First-principles data

pair of bare Cu(111) and, as its reference, amorphous SiO2 with 4.1 OH/nm², initial uptake of AlCl3 with no inhibitor, partial pressure of the precursor: 10 Pa; transition-state theory on r2SCAN+rVV10 (no better than guessing on published processes) (remark: this method missed its lab check on sticking probabilities; first steps on ideal surfaces, not a film's selectivity; one patch of a glass that a learned potential made; the limits are for a further step that takes 1 s or no time; the reference surface relaxed to a lower form; the slab has a lower form; this approach missed its lab check on selectivity; uptake on Cu(111) may be too high; uptake on SiO2 may be too high); lower bound on the base-10 logarithm of the uptake rate on Cu(111) relative to SiO2 at 250 °C: -1.7; lower bound on the base-10 logarithm of the uptake rate on Cu(111) relative to SiO2 at 350 °C: -3.9; upper end of the range of log10(rate on Cu(111) / rate on SiO2) for uptake at 250 °C: 0.0; upper end of the range of log10(rate on Cu(111) / rate on SiO2) for uptake at 350 °C: 0.0